Simulation summary

sapphire (alumina), Cu–Ga defect pair (Cuᵢ–Ga_Al), charge +2, spin 1/2, about C1 symmetry, nucleus: O with 4 Al at 1.89 to 2.10 Å and 1 Cu at 2.00 Å, 2.0 Å from the atom with the most spin by r2SCAN on HSE06 geometries (remark: in a test radical the isotropic part was over 25% off the all-electron value) -> isotropic ¹⁷O hyperfine coupling a -17.6 MHz, axial ¹⁷O hyperfine coupling b (A∥ = a + 2b) -9.28 MHz
hafnium oxide (Pca2₁, orthorhombic), N–N defect pair (N_O–N_O), charge -1, spin 1/2, on the O site with 3 Hf at a mean 2.10 Å and the O site with 4 Hf at a mean 2.18 Å, about C1 symmetry, nucleus: O with 3 Hf at 2.05 to 2.13 Å, 2.81 Å from the atom with the most spin by r2SCAN on HSE06 geometries (remark: this charge is never the stable one; the electron may be partly the host's own; in a test radical the isotropic part was over 25% off the all-electron value) -> isotropic ¹⁷O hyperfine coupling a -10.3 MHz, axial ¹⁷O hyperfine coupling b (A∥ = a + 2b) -4.31 MHz